| crystal | space group | system | theory | remark | result |
|---|---|---|---|---|---|
| BH3 adsorbed on Mo(110) precovered with 2.3 acac per nm² | - | 1.75 nm² cell, acac: acetylacetonate | rev-vdW-DF2 | this method missed its lab check on clean surfaces; the layer has a lower arrangement that the search missed; the clean surface's cell may differ in width | E_ads − E_ads(clean surface), positive if weaker 0.03 eV |
| MgO | Fm-3m | Sc on Mg's site next to Ti on Mg's site, charge 0, spin 3/2, about C2v symmetry, nucleus: O with 5 Mg at 2.09 to 2.14 Å and 1 Sc at 2.13 Å, 3.55 Å from the atom with the most spin, mean of 2 alike | PBEsol on HSE06 geometries | - | a_iso(¹⁷O) -0.81 MHz; axial component of the ¹⁷O hyperfine tensor, (A∥ − A_iso)/2 -0.63 MHz; electric quadrupole interaction constant eQV_zz/h of O-17 0.52 MHz; atomic spin population (Voronoi partitioning) 0.021 electrons |
| clean Rh(111) | - | ordered monolayer of the phosphonic acid C8H19O3P (R-PO(OH)2 → RPO3H* + ½ H2, R = octyl), coverage 4.02 molecules nm⁻², 1 per surface cell | r2SCAN+rVV10 on rev-vdW-DF2 geometries | not checked against measurements | energy of reaction per attached molecule starting from the unfunctionalised substrate and the gas (negative if downhill) -2.38 eV; bare-substrate work function 5.25 eV |
| gas-phase abstraction Cu(P(CH3)3)Cp + O → Cu(P(CH2)(CH3)2)Cp + OH | - | - | ωB97M-V//ωB97X-D3(BJ) | this method missed its lab check on transition metals' reaction enthalpies | enthalpy of reaction at 298 K -8.1 kJ/mol; ΔG of reaction at 100 °C and 1 bar -22.3 kJ/mol; ΔG of reaction at 200 °C and 1 bar -26.3 kJ/mol; ΔG of reaction at 300 °C and 1 bar -30.5 kJ/mol; ΔG of reaction at 400 °C and 1 bar -34.7 kJ/mol |
| HfO2-covered Si(001) | - | O atom (bonded to 3 Hf at 2.03 to 2.28 Å; 2.4 Å from the defect's centre; 2.8 Å into the amorphous HfO2 from the interface) at an O vacancy (charge 0; 2.7 Å into the amorphous HfO2 from the interface) in a stack | HSE06 ΔSCF | atoms' shifts narrowly missed their lab check; one small model of the interface | O 1s BE shift vs. the same atom without the defect 0.09 eV |
| amorphous HfO2 surface with 6.7 OH groups per nm² | - | band of the bend of OH bonded to two Hf (the 3rd highest in wavenumber of 5 such; one mode per cell) at the reacting site before the step O-HfCl3* + H2O → O-HfCl2(OH)* + HCl (earlier: HfCl4 binds at O-H and loses Cl as HCl), supercell cross-section 1.2 nm² | DFT (PBEsol) | not checked against measurements; one small patch, and a learned potential made the glass; rough, from few k-points | absolute IR intensity A per cell (E ∥ surface, both directions summed) 21 km/mol |
| Ge4SeS3 | P-1 | Si on Se's site, an ordered alloy, with the pure elements as reservoirs | HSE06 hybrid DFT | not checked against measurements | E_f(q = -2, E_F = E_VBM) 3.94 eV |
| amorphous InGaO_x (In/Ga = 1/1) | - | O atom (bonded to 1 In and 2 Ga; 3.72 Å from the defect) at interstitial H (charge +1; as a hydroxyl; nearest metals Ga at 2.4 Å, Ga at 2.4 Å, In at 2.8 Å, In at 2.9 Å and Ga at 3.0 Å) | r2SCAN meta-GGA | not checked against measurements; a learned potential made the glass; includes a lasting rearrangement of the glass; without the cell's charged background, about 0.2 eV higher per unit of positive charge; with the core hole its sign may differ | initial-state O 1s binding energy relative to the average for oxygen in the defect-free film 0.22 eV; initial-state oxygen 1s core-electron binding energy minus that of the same atom without the defect 0.11 eV |
| Cu | Fm-3m, no. 225 | decohesion at a (111) layer of tin atoms substituting for copper, 18.09 Sn atoms/nm² (1 per primitive in-plane cell), charge-neutral supercell, cleaved between atomic layers 2.06 Å apart | r2SCAN meta-GGA | not checked against measurements | rigid ΔW_sep per Sn atom (doped minus pure crystal) -0.64 eV; peak tensile stress in unrelaxed cleavage 7.34 GPa; relative change in maximum cleavage stress compared with the pristine crystal -67.0 % |
| 2H-AlN | - | V_{Al}–Zr_{Al}, charge 0, spin 1, about Cs symmetry, nucleus: Zr with 5 N at 1.95 to 2.57 Å, part of the defect, 4.27 Å from the atom with the most spin | r2SCAN on HSE06 geometries | - | atomic spin population (Voronoi partitioning) 0.006 electrons |
| interstitial O in the Si2N2O/Si(001) interface region | - | 3.8 Å into the Si from interface 2, bonded to 2 Si at charge 0 | r2SCAN meta-GGA | one site in one model; shallow levels aren't counted | charge state of lowest formation energy over the whole Si band gap 0.00 e |
| product complex (PC) for Rh(CH2CHCH2)3 + CH3SH → Rh(CH2CHCH2)2(CH3S) + CH3CHCH2 (protolysis, gas phase) | - | singlet spin state | PW6B95-D3(BJ)//ωB97X-D3(BJ) | not checked against measurements | H_rel (298 K, separated reactants as zero) -63.4 kJ/mol |
| Ca/1T-HfS2 monolayer with one upper-face S monovacancy (one Ca atom, no substrate) | - | - | HSE06+rVV10 on r2SCAN+rVV10 geometries | the same calculation in r2SCAN+rVV10 missed its lab check | energy of the transition state for crossing the sheet, with the free atom as zero -0.01 eV; saddle-point energy for permeation through the sheet, relative to an adatom on the pristine sheet 3.23 eV |
| ordered In0.5Al0.5P | P-4m2, no. 115 | Sn_{P} | G₀W₀@r2SCAN + r2SCAN relaxation energies | not converged with the cell's size; not checked against measurements | transition level ε(+1/0) measured from the VBM 0.56 eV; transition level ε(0/-1) measured from the VBM 1.03 eV |
| substitutional Sb on the W site in amorphous W50Si20N30 | - | unweighted average over sites | PBEsol on r2SCAN geometries | not checked against measurements; a learned potential made the glass | E_sub (vs. bulk Sb and bulk W) 1.87 eV |
| clean Ru(0001) | - | band of the antisymmetric C-H stretch of CH3 bonded to two Ru (one mode per cell) at the reacting site after the step AlMe3 → AlMe2* + Me*, supercell cross-section 1.0 nm² | rev-vdW-DF2 | the product may have lower forms | d_avg of the bonds involved in the stretching mode 1.106 Å |
| the aqueous conversion of [Ce(C10H12N2O8)(OH)]²⁻ (capped trigonal prismatic, doublet, ligand bound by 2 amine N and 4 carboxyl O) to [Ce(C10H12N2O8)(OH)(H2O)]²⁻ (dodecahedral, doublet, ligand bound by 2 amine N and 4 carboxyl O) | - | balanced by liquid water; ligand, in any protonation state: ethylenediaminetetraacetate | ωB97M-V/SMD//B3LYP-D4 with 12 explicit outer waters and a learned potential's vibrations | not checked against measurements; unsure by about 10 kJ/mol | Gibbs energy change under standard-state conditions at 25 °C 11.0 kJ/mol |
| amorphous InZnO_x (In/Zn = 1/5) | - | Zn atom (bonded to 4 O; 3.43 Å from the defect) at an O vacancy holding one H (charge +1; as H on metal; the missing O was bonded to 1 In and 3 Zn; nearest metals Zn at 2.0 Å, Zn at 2.2 Å, In at 2.6 Å, Zn at 2.7 Å and Zn at 3.2 Å) | LAK on r2SCAN geometries | such values missed their lab check; a learned potential made the glass | ⁶⁷Zn C_Q -10.7 MHz |
| low quartz (SiO2) | - | Te_{O}, charge +1, spin 1/2, about C1 symmetry, nucleus: O with 2 Si at 1.59 to 1.63 Å, 3.19 Å from the atom with the most spin | r2SCAN on HSE06 geometries | in a test radical the isotropic part was over 25% off the all-electron value | a_iso(¹⁷O) -1.66 MHz; axial component of the ¹⁷O hyperfine tensor, (A∥ − A_iso)/2 -3.07 MHz |
| bare RuAl(110) | - | surface Ru atom (bonded to 6 Al and 4 Ru, and to 2 C and Co of the adsorbate; 0.2 Å above the adsorbate-free surface's top heavy atom; one of 2 alike) beside intact adsorbed CoCp2, coverage 1.00 per nm² | r2SCAN+rVV10 | partly dissociated, with a bond stretched by over 18%; may be in another magnetic state; at best metastable, as a reacted form is lower | distance from Ru to its nearest bonded Al neighbour 2.58 Å; largest bonded Ru–Al distance 2.75 Å; shortest Ru–Ru bond 2.92 Å; longest Ru–Ru bond 3.15 Å; minimum substrate–adsorbate bond length d(Ru–C) 2.18 Å; d_max(Ru–C) to the adsorbate 2.53 Å |
| freestanding (-111)-oriented monoclinic ZrO2 (P21/c) thin film with a thickness of 6 cation layers | - | bare, 1 La_Zr + 1 F_O per 44 Å² cell, dopants in the second cation layer | one-shot HSE06 on r2SCAN+rVV10 orbitals and geometries | the same calculation in r2SCAN+rVV10 missed its lab check | La segregation energy with respect to the middle of the slab (negative values favour segregation) -0.195 eV per La |
| clean Pd(111) | - | surface Pd atom (bonded to 9 Pd, and to N and 3 Si of the adsorbate; 0.1 Å below the adsorbate-free surface's top heavy atom) beside reacted trisilylamine (split into H6NSi3 (on Pd) and 3 × H (on Pd)), surface coverage 0.95 nm⁻² | RPBE ΔSCF on r2SCAN+rVV10 geometries | its lab check passed, but had no case like this; other products may be lower | Pd 3d5/2 binding energy (referenced to the Fermi level, calibrated to one measured line) 335.48 eV; E_B(Pd 3d5/2) − E_B(substrate Pd 3d5/2) 0.40 eV |
| Ga2O3 in the amorphous state | - | Ga atom (neighbours O at 1.81, 1.85, 1.86 and 1.86 Å; nearest metal Ga at 2.76 Å; 4.61 Å from the defect) at an O vacancy holding one H (charge 0; as H on metal; the missing O was bonded to 3 Ga; nearest metals Ga at 1.7 Å, Ga at 2.5 Å, Ga at 2.7 Å, Ga at 3.2 Å and Ga at 3.7 Å) | r2SCAN meta-GGA | not checked against measurements; a learned potential made the glass; this method's Ga and In couplings were 30 to 70% too small in two measured radicals; the isotropic part lacks core polarization; this form is never the stable one in HSE06 | isotropic average Tr(A)/3 of the ⁶⁹Ga hyperfine tensor 38.9 MHz; principal ⁶⁹Ga hyperfine coupling constant of smallest magnitude 36.8 MHz; ⁶⁹Ga hyperfine tensor eigenvalue of second-largest magnitude 37.0 MHz; principal value of A(⁶⁹Ga) with the largest magnitude 42.8 MHz |
| hydroxylated α-phase Al2O3(0001) at 15.3 bridging OH per nm² | - | reaction OH* + H2O2 → OOH* + H2O (surface group's replacement), slab area 1.37 nm² per cell | rev-vdW-DF2//r2SCAN+rVV10 | not checked against measurements | adsorption energy E_ads of the reactant (negative = exothermic) -0.77 eV; E(separated products) − E(separated reactants) at the best site found -0.36 eV |